Simulation summary

## In1 Sc4 Se6 (Cmcm, No. 63)
r2SCAN meta-GGA results
rigidity modulus: 31 GPa
E-modulus: 77 GPa

## RbCa3Ge4 (Pmmn)
r2SCAN meta-GGA results
B0: 30 GPa